First-principles data

When the gas-phase dissociative electron attachment e⁻ + CH2I → CH2⁻ + I is calculated with CCSD(T)//ωB97X-D3(BJ) (remark: not checked against measurements), the thermochemical onset at 0 K is 2.11 eV. When ruthenium cluster (n = 5) on a bare TaN(100) substrate in the distorted cubic phase (most favorable adsorption geometry found, cluster unreacted with the surface) is calculated with PBEsol (remark: the same calculation in r2SCAN+rVV10 missed its lab check; rests on an intact structure that is metastable against reacting with the surface; a soft, vacancy-free slab, unlike the real crystal), the energy gain per atom on clustering of isolated adatoms (positive if clustering is favourable) is 0.71 eV and the reaction energy for cluster(N) → cluster(N−1) + isolated adatom, all adsorbed is 1.29 eV. We ran scalar-relativistic r2SCAN on the Be–Rh pair (neutral atoms, isolated) (state: lowest found, ratio: interaction energy / unscreened nuclear repulsion energy) (remark: not checked against measurements) and found that its screening function χ at an internuclear separation of 0.9 Å is 0.0159, its screening function χ at an internuclear separation of 1 Å is 0.0103, its screening function χ at an internuclear separation of 1.1 Å is 0.00654, its screening function χ at an internuclear separation of 1.2 Å is 0.00403, its screening function χ at an internuclear separation of 1.3 Å is 0.00211 and its screening function χ at an internuclear separation of 1.4 Å is 0.000668. When the reaction NH3* → NH2* + H* on Ir(111) precovered with 1.9 acac per nm² (1.61 nm² cell, acac: acetylacetonate) is calculated with rev-vdW-DF2, the length of the breaking N-H bond in the transition state is 1.64 Å, the transition-state imaginary-mode wavenumber with immobile slab atoms, sign dropped is 844 cm^-1, the net atomic Bader charges summed over the adsorbate in the transition state is -0.08 e and the E_ZPE(TS) − E_ZPE(IS) is -0.25 eV. We ran ωB97X-D3(BJ) on the gas-phase silylation Al(CH3CH(CH3)O)(CH3)2 + Si2H6 → Al(CH3CH(CH3)O)(SiH3)(CH3) + SiH3CH3 and found that its molar activation entropy from infinitely separated reactants along the singlet reaction path at 1 bar and 298 K is -207.9 J/(mol K) and its ZPVE term in the enthalpy barrier for the singlet channel with respect to infinitely separated reactants is 12.2 kJ mol⁻¹. We ran r2SCAN+rVV10 on Nb-doped polar orthorhombic (Pca2_1) ZrO2 with Nb on 12.5% of the cation sites and compensating vacancies on 3.12% of the cation sites (zero stress, one Zr27Nb4O64 SQS supercell, coherent switching, oxygen moving across the cation planes, Pbcm pathway) and found that its mean anion travel with respect to the cation sublattice is 0.690 Å and its effective charge per anion over the polarization reversal path is -2.03 e. When an In atom (bonded to 6 O; 2.92 Å from the defect) at an O vacancy holding one H (charge -1; as H on metal; the missing O was bonded to 3 In and 1 Zn; nearest metals Ga at 1.7 Å, In at 1.7 Å, In at 2.5 Å, In at 2.9 Å and Zn at 3.2 Å) in amorphous 4:1:1 indium-gallium-zinc oxide is calculated with HSE06 on r2SCAN geometries (remark: such values missed their lab check, which had only other elements; a learned potential made the glass; metals trap two of the electrons, and in HSE06 such forms are almost never as stable as charge +1), the indium-115 quadrupolar coupling C_Q is 88 MHz. When the gas-phase insertion SiCl4 + SiF2 → SiCl3SiClF2 is calculated with r2SCAN-D4//ωB97X-D3(BJ) (remark: the same calculation in ωB97M-V missed its lab check on activation energies), the enthalpy of the singlet transition state relative to the separated reactants at 298 K is 48.1 kJ mol⁻¹. When the gas-phase reaction InMe2Cl + HF → InMeFCl + CH4 is calculated with PBE0-D3(BJ), the transition-state imaginary wavenumber (magnitude) is 1048 cm^-1, the F-H distance of the breaking bond at the TS is 1.155 Å, the In-C distance of the breaking bond at the TS is 2.337 Å, the C-H distance of the forming bond at the TS is 1.429 Å and the In-F distance of the forming bond at the TS is 2.209 Å. We ran CCSD(T)//ωB97X-D3(BJ) on the gas-phase dissociation MgMeCl → MgCl + CH3 (remark: not checked against measurements) and found that its ΔE_diss(0 K) is 2.74 eV. When a Ga atom (bonded to 4 O; 3.09 Å from the defect) at an O vacancy holding one H (charge +1; as H on metal; the missing O was bonded to 1 In, 1 Ga and 1 Zn; nearest metals Ga at 1.7 Å, Zn at 2.0 Å, In at 2.3 Å, Ga at 2.8 Å and Ga at 3.3 Å) in amorphous InGaZnO4 of low density (5.53 g/cm³) is calculated with LAK on r2SCAN geometries (remark: such values missed their lab check; a learned potential made the glass; includes a lasting rearrangement of the glass), the ⁷¹Ga quadrupole coupling C_Q (eQV_zz/h) is 13.4 MHz. When the reaction SiMe2(nBu)(NMe2) → SiMe2(nBu)* + NMe2* (SiMe2(nBu)(NMe2) = butyl(dimethylamino)dimethylsilane) on bare Mo(110) (1.12 nm² cell, gas at 10 Pa) is calculated with transition-state theory on optB88-vdW//r2SCAN+rVV10 (remark: r2SCAN+rVV10 missed its lab check on sticking probabilities; crowded by its periodic images; the product can fall back, so it assumes a further step that takes 1 s; with estimated vibrations), the log10 of the net turnover frequency in s⁻¹ at 150 °C, neglecting competing reactions is 4.1, the log10 of the net turnover frequency in s⁻¹ at 250 °C, neglecting competing reactions is 3.4, the log10 of the net turnover frequency in s⁻¹ at 350 °C, neglecting competing reactions is 0.2 and the log10 of the net turnover frequency in s⁻¹ at 450 °C, neglecting competing reactions is -2.1.